compound & case & functional & remark & result \\
\hline
bare TiN(100) & (cyclopentadienyl)tris(dimethylamido)zirconium adsorbed on a full inhibitor layer of aniline (bound by aniline → C6H6N* + ½ H2; 4.5 per nm²), less one molecule per cell,, 1.78 nm² cell & transition-state theory on rev-vdW-DF2//r2SCAN+rVV10 & not checked against measurements; with estimated vibrations & log10 of the rate constant of molecular desorption in s⁻¹ (150 °C) 11.9 \\
Cl-passivated Si(100)-2×1 with each dimer atom bonded to one Cl & methoxo(methyl)bis(methylcyclopentadienyl)hafnium adsorbed, 1.18 nm² periodic slab model & transition-state theory on r2SCAN+rVV10 & not checked against measurements & log10 of the rate constant of molecular desorption in s⁻¹ (150 °C) 12.3 \\
methylated a-SiO2 slab modeling SiOCH, bearing 2.8 Si-CH3 groups and 1.4 OH groups per nm² & H2 adsorbed on a full inhibitor layer of (dimethylamino)dimethyl(octyl)silane (bound by SiMe2(nOct)(NMe2) + H* → SiC10H23* + C2H7N; 0.7 per nm²), 1.45 nm² periodic slab model & transition-state theory on HSE06-D3(BJ)//r2SCAN+rVV10 & r2SCAN+rVV10 missed its lab check on layers' densities and losses; one patch of a glass that a learned potential made; the slab may have a lower form & log10 of the rate constant of molecular desorption in s⁻¹ (150 °C) 12.8; log10 of the rate constant of molecular desorption in s⁻¹ (250 °C) 12.8; log10 of the rate constant of molecular desorption in s⁻¹ (350 °C) 12.8; log10 of the rate constant of molecular desorption in s⁻¹ (450 °C) 12.8 \\
bare Ru(0001) & tricarbonyl(trimethylenemethane)ruthenium adsorbed on a full inhibitor layer of (dimethylamino)trimethylsilane (bound by SiMe3(NMe2) → SiC5H14N* + ½ H2; 1.9 per nm²), 1.57 nm² cell & transition-state theory on optB88-vdW//r2SCAN+rVV10 & not checked against measurements; it binds more strongly between the inhibitors; with estimated vibrations & log10 of the rate constant of molecular desorption in s⁻¹ (150 °C) 12.3 \\
bare Cu(111) surface & TiBr4 adsorbed on a full inhibitor layer of butanethiol (bound by BuSH → C4H9S* + ½ H2; 6.1 per nm²), 1.48 nm² periodic slab model & transition-state theory on r2SCAN+rVV10 & not checked against measurements; with estimated vibrations & log10 of the rate constant of molecular desorption in s⁻¹ (250 °C) 12.7 \\
bare cubic TaN(100), distorted & pentakis(dimethylamido)tantalum adsorbed on a full inhibitor layer of acetic acid (bound by AcOH → C2H3O2* + ½ H2; 5.2 per nm²), 1.54 nm² cell & transition-state theory on optB88-vdW//r2SCAN+rVV10 & not checked against measurements; its electronic state is in doubt; the ideal slab's distortion is peculiar to this cell; with estimated vibrations & log10 of the rate constant of molecular desorption in s⁻¹ (150 °C) 11.9 \\
a-HfO2 at 6.7 OH nm⁻² with surface-bound O-Co(C5H5)* from the CoCp2 + O-H* ligand-exchange step with cyclopentadiene elimination & H2 adsorbed, 1.19 nm² periodic slab model & transition-state theory on optB88-vdW//r2SCAN+rVV10 & not checked against measurements; one patch of a glass that a learned potential made; the precursor's own reaction is doubtful; the reference surface relaxed to a lower form & log10 of the rate constant of molecular desorption in s⁻¹ (150 °C) 12.5; log10 of the rate constant of molecular desorption in s⁻¹ (250 °C) 12.6; log10 of the rate constant of molecular desorption in s⁻¹ (350 °C) 12.5; log10 of the rate constant of molecular desorption in s⁻¹ (450 °C) 12.5 \\